DFT results

According to r2SCAN+D3(BJ), tetragonal LaIr2GaGe in P4/nmm, #129 (remark: doubtful: it includes the strain energy of another functional's geometry) has a formation energy per atom of -0.9 eV/atom.
At the MS-B86bl level, tetragonal CaMnRhP2 in I-4m2, #119 (remark: doubtful: it includes the strain energy of another functional's geometry) shows a formation energy per atom of -0.8 eV/atom.
At the PBEsol level, monoclinic Pt3PdCoNiSi6 in Pm, #6 shows a formation energy per atom of -0.6 eV/atom.
At the HSE06 level, β-RbCO2 (remark: doubtful: it includes the strain energy of another functional's geometry) shows a formation energy per atom of -1.6 eV/atom.
According to AM05, NbCo3NiAg in R3m (remark: doubtful: it includes the strain energy of another functional's geometry) has a formation energy per atom of -0.1 eV/atom.
According to r2SCAN, orthorhombic Ti4SiCN in Cmc21, #36 has a formation energy per atom of -1.2 eV/atom.
According to LDA+SOC, tetragonal Ta5AlSi2 in I4/mcm, #140 (remark: doubtful: it includes the strain energy of another functional's geometry) has a formation energy per atom of -0.5 eV/atom.
At the revTPSS level, monoclinic ordered Mg0.2Zn0.2Cd0.6S0.2Te0.8 in Cc, #9 (remark: doubtful: it includes the strain energy of another functional's geometry) shows a formation energy per atom of -0.5 eV/atom.
At the HSE06 level, Mg2RhCoSb2 in Ibam (remark: doubtful: it includes the strain energy of another functional's geometry) shows a formation energy per atom of -0.5 eV/atom.
At the MACE-MPA-0 (machine-learned potential) level, orthorhombic Rb2PdSe2 in Immm, #71 shows a formation energy per atom of -0.9 eV/atom.
At the HSE06 level, orthorhombic ordered Mg2Zn0.5Cd0.5Zr2 in Cmmm, #65 shows a formation energy per atom of 0.0 eV/atom.
At the LDA level, triclinic ordered CuInTe0.25Se0.75S in P1, #1 (remark: doubtful: it includes the strain energy of another functional's geometry) shows a formation energy per atom of -0.5 eV/atom.
At the SOGGA level, CaMgAgGaSe4 in I-4 shows a formation energy per atom of -0.9 eV/atom.
At the r2SCAN level, tetragonal SrAgAl5Ga in P4mm, #99 shows a formation energy per atom of -0.2 eV/atom.
According to optB88-vdW, tetragonal Ti5Au2Al in I4/mmm, #139 (remark: doubtful: it includes the strain energy of another functional's geometry) has a formation energy per atom of -0.4 eV/atom.
According to PBEsol, tetragonal VPd in P4/nmm, #129 has a formation energy per atom of -0.2 eV/atom.
According to PBEsol, rhombohedral Be3ZnTeS3 in R3m, #160 has a formation energy per atom of -0.8 eV/atom.
At the r2SCAN level, SrCu3Si2 in P63/mmc shows a formation energy per atom of -0.2 eV/atom.
According to r2SCAN+D3(BJ), monoclinic Sr2AgGe2 in C2/m, #12 has a formation energy per atom of -0.6 eV/atom.
According to SOGGA, tetragonal ordered Ba0.5Sr0.5MgBi2 in I4mm, #107 (remark: doubtful: it includes the strain energy of another functional's geometry) has a formation energy per atom of -0.6 eV/atom.
At the r2SCAN+SOC level, hexagonal Zr4SiC2P in P-6m2, #187 (remark: doubtful: it includes the strain energy of another functional's geometry) shows a formation energy per atom of -1.1 eV/atom.
According to r2SCAN+D3(BJ)+SOC, orthorhombic Ag2AlF5 in Immm, #71 (remark: doubtful: it includes the strain energy of another functional's geometry) has a formation energy per atom of -2.5 eV/atom.
At the MS0 level, monoclinic W4B3 in C2/m, #12 (remark: doubtful: it includes the strain energy of another functional's geometry) shows a formation energy per atom of -0.1 eV/atom.
At the r2SCAN+rVV10 level, Mg7Pd2Ag in P3m1 (remark: doubtful: it includes the strain energy of another functional's geometry) shows a formation energy per atom of -0.3 eV/atom.